Simulation summary

HSE06 gives Al2Ga2N3Sb in No. 8 a V/N of 15.3 Å³/atom. SevenNet-0 (machine-learned potential) gives AlC2Mo2Ti MAX phase a V/N of 12.3 Å³/atom.